Computed values

compound	space group	theory	remark	energy of mixing ΔE_mix (reference states: Cu2ZnGeSe4 and Cu2ZnSiSe4, both in space group I-42m) [meV atom⁻¹]
orthorhombic Cu4Zn2SiGeSe8	Amm2	HSE03	doubtful: it includes the strain energy of another functional's geometry	0.927